Simulation summary

Calculations on a surface O atom (bonded to Si, and to Mo of the adsorbate; 0.1 Å above the adsorbate-free surface's top heavy atom) beside reacted MoOCl4 (split into Cl3MoO (on O) and Cl (on Si)) on non-crystalline SiO2 carrying 4.1 fluorine atoms per nm² of surface (coverage 0.69 per nm²) with r2SCAN+rVV10 (remark: one small patch, and a learned potential made the glass; the surface is metastable, as it has a lower form; other products may be lower) yield a bond distance R(O–Si) of 1.61 Å and an O(surface)-Mo(adsorbate) bond distance of 1.88 Å.